compound	case	theory	remark	result
O vacancy with 2 added F near the a-SiO$_{2}$/a-InGaZnO$_{4}$ interface (model 2)	a-InGaZnO$_{4}$ side of interface 1, d = 2.3 Å	r²SCAN	one site in one model; the defect moves or rebonds away from this site; an unsure charge correction; a lower structure may be missing; not checked against measurements	binding energy (positive if bound) relative to 2 free F atoms (Fermi level at the VBM of amorphous InGaZnO4) 5.76 eV; binding energy (positive if bound) relative to 2 free F atoms (Fermi level at mid-gap of amorphous InGaZnO4) 7.27 eV; binding energy (positive if bound) relative to 2 free F atoms (Fermi level at the CBM of amorphous InGaZnO4) 8.78 eV
O vacancy with 2 added F atoms near the amorphous Al$_{2}$O$_{3}$/amorphous InGaZnO$_{4}$ interface	a-Al$_{2}$O$_{3}$ side of interface 1, d = 5.1 Å	HISS	one site in one model; not checked against measurements	binding energy (positive if bound) relative to 2 free F atoms (charge 0 before and after) 12.33 eV
O vacancy with 2 added F atoms near the amorphous Al$_{2}$O$_{3}$/amorphous InGaZn$_{4}$O$_{7}$ interface	a-Al$_{2}$O$_{3}$ side of interface 2, d = 0.4 Å	HSE06	one site in one model; not checked against measurements	binding energy (positive if bound) relative to 2 free F atoms (charge 0 before and after) 10.46 eV
O vacancy with 2 added F atoms near the amorphous HfO$_{2}$/amorphous InGaZn$_{4}$O$_{7}$ interface	a-HfO$_{2}$ side of interface 1, d = 0.2 Å	HSE06	one site in one model; the defect moves or rebonds away from this site; a lower structure may be missing; not checked against measurements	binding energy (positive if bound) relative to 2 free F atoms (Fermi level at the VBM of amorphous InGaZn4O7) 2.22 eV; binding energy (positive if bound) relative to 2 free F atoms (Fermi level at mid-gap of amorphous InGaZn4O7) 4.69 eV; binding energy (positive if bound) relative to 2 free F atoms (Fermi level at the CBM of amorphous InGaZn4O7) 7.16 eV
O vacancy with 2 added F atoms near the amorphous Al$_{2}$O$_{3}$/amorphous In$_{3}$GaZn$_{2}$O$_{8}$ interface	a-Al$_{2}$O$_{3}$ side of interface 1, d = 0.4 Å	HISS	one site in one model; not checked against measurements	binding energy (positive if bound) relative to 2 free F atoms (charge 0 before and after) 11.42 eV